Calculated properties

Zr₂TaC₂ [C2/c], dilute solid solution of titanium
functional: DFT (r2SCAN)
enthalpy of dissolution per Ti atom: -0.25 eV
Ti solution enthalpy at saturation: 0.04 eV
relaxation volume of the Ti solute: -0.7 Å³

ZrSi₂ [Cmcm], dilute solid solution of titanium
functional: DFT (r2SCAN)
enthalpy of dissolution per Ti atom: -1.35 eV
Ti solution enthalpy at saturation: 0.29 eV
relaxation volume of the Ti solute: -6.1 Å³